Calculated properties

amorphous Ga36In32Zn22Hf10 oxide
functional: r²SCAN with HSE06's shift
remark: a learned potential made the glass
index of refraction (n) for 633 nm light: 2.017

51.7In₂O₃·17.8Ga₂O₃·30.5MgO glass
functional: r²SCAN with HSE06's shift
remark: a learned potential made the glass
index of refraction (n) for 633 nm light: 2.019

(In₂O₃)₀.₂₂₇(SnO₂)₀.₄₁₇(ZnO)₀.₃₅₆ glass
functional: r²SCAN with HSE06's shift
remark: a learned potential made the glass
index of refraction (n) for 633 nm light: 2.115

(ZnO)₀.₇₉(SnO₂)₀.₂₁ glass
functional: r²SCAN with HSE06's shift
remark: a learned potential made the glass
index of refraction (n) for 633 nm light: 2.078

Si₁₇C₄₆H₃₇ glass (at.%, mass density 2.410 g cm⁻³)
functional: r²SCAN with HSE06's shift
remark: a learned potential made the glass; this method failed a lab check: refractive index
index of refraction (n) for 633 nm light: 2.235

(SnO₂)₀.₅₇(In₂O₃)₀.₂₆₆(ZnO)₀.₁₆₅ glass
functional: r²SCAN with HSE06's shift
remark: a learned potential made the glass
index of refraction (n) for 633 nm light: 2.115

amorphous Zn65Ga20Ge15 oxide
functional: r²SCAN with HSE06's shift
remark: a learned potential made the glass
index of refraction (n) for 633 nm light: 1.939

79.8ZnO·13.8WO₃·6.4In₂O₃ glass
functional: r²SCAN with HSE06's shift
remark: a learned potential made the glass
index of refraction (n) for 633 nm light: 2.070

60SnO₂·29ZnO·11MgO glass
functional: r²SCAN with HSE06's shift
remark: a learned potential made the glass
index of refraction (n) for 633 nm light: 2.020

73.3SnO₂·22SiO₂·4.7Ga₂O₃ glass
functional: r²SCAN with HSE06's shift
remark: a learned potential made the glass
index of refraction (n) for 633 nm light: 1.918

58.1SiO₂·16.3Al₂O₃·15.1MgO·10.5TiO₂ glass
functional: r²SCAN with HSE06's shift
remark: a learned potential made the glass
index of refraction (n) for 633 nm light: 1.600

(SnO₂)₀.₅(ZnO)₀.₃₈₉(In₂O₃)₀.₁₁₁ glass
functional: r²SCAN with HSE06's shift
remark: a learned potential made the glass
index of refraction (n) for 633 nm light: 2.092

Si₈₈H₁₂ glass (at.%, mass density 2.281 g cm⁻³)
functional: r²SCAN with HSE06's shift
remark: a learned potential made the glass; this method failed a lab check: refractive index
index of refraction (n) for 633 nm light: 4.007